Simulation summary

SnPtS2Se2, two-dimensional crystal, uniaxially strained in-plane by +1%, normal to a shortest lattice vector by GLLB-SC => hole eff. mass (directional harmonic avg.) 0.447 m_e
rhombohedral CsGeI3 (R3m), +1% (11-20) biaxial strain by GGA-PBEsol => hole eff. mass (directional harmonic avg.) 0.159 m_e, energy relative to the unstrained structure 0.652 meV atom⁻¹, mean biaxial stress (tension positive) 0.244 GPa
Ca6PSbCl6 (P4/mmm) by GGA-PBE => hole eff. mass (directional harmonic avg.) 0.403 m_e, VRH shear modulus G 23.41 GPa, Young's modulus E in the Hill approximation 57.58 GPa, elastic tensor component C11 81.75 GPa, elastic tensor component C12 12.30 GPa
PbCaZr2O6 (Cmmm) by GGA-PBE => hole eff. mass (directional harmonic avg.) 0.539 m_e, VRH shear modulus G 81.86 GPa, Young's modulus E in the Hill approximation 207.5 GPa, ν_VRH 0.267, longitudinal sound velocity vl (polycrystalline) 6.427 km s⁻¹
trigonal BeCd3S2Se2 (P3m1), +0.5% (11-20) biaxial strain by GGA-PBEsol => hole eff. mass (directional harmonic avg.) 0.344 m_e, energy relative to the unstrained structure 0.269 meV atom⁻¹, mean biaxial stress (tension positive) 0.472 GPa
hexagonal ordered W0.75Mo0.25Te2 (P-6m2), uniaxially strained by +1.2% along [11-20] by GGA-PBE (remark: doubtful) => hole eff. mass (directional harmonic avg.) 0.508 m_e
Na2GeO3 (Cmc21), +2.25% biaxial strain in the (001) plane by GGA-PBE => hole eff. mass (directional harmonic avg.) 3.366 m_e, energy relative to the unstrained structure 4.376 meV atom⁻¹, mean biaxial stress (tension positive) 2.224 GPa
monoclinic ordered Sn0.5Ge0.5N (P21/c) by LAK => hole eff. mass (directional harmonic avg.) 0.703 m_e
defect chalcopyrite HgGa2Se4, uniaxially strained by -1.5% along [001] by GGA-PBEsol => hole eff. mass (directional harmonic avg.) 0.211 m_e, energy relative to the unstrained structure 0.553 meV atom⁻¹, uniaxial stress (tension positive) -0.435 GPa
K2NiF4-type Rb2ZnF4 (I4/mmm) by GGA-PBEsol (remark: doubtful) => hole eff. mass (directional harmonic avg.) 1.234 m_e
rhombohedral MoAsF (R3m) by DFT-LDA (remark: doubtful) => hole eff. mass (directional harmonic avg.) 1.713 m_e
K2TeCl3Br3 (R3m) by GGA-PBE => hole eff. mass (directional harmonic avg.) 1.557 m_e